DFT results

compound  symmetry  case  functional  remark  excess energy per unit surface area vs. the bulk and free H2 molecules [J/m2]
SiGe  Pmma  (100) surface, 9.8 Å film, hydrogen-capped  DFT (PBE)  doubtful: it includes the strain energy of another functional's geometry  0.190
4H-Ge  P63/mmc  (0001) surface, 19.7 Å film, hydrogen-capped  DFT-LDA  doubtful: it includes the strain energy of another functional's geometry  0.214
hexagonal diamond Si(11-20) slab  -  9.6 Å film, hydrogen-capped  PW91  doubtful: it includes the strain energy of another functional's geometry  0.038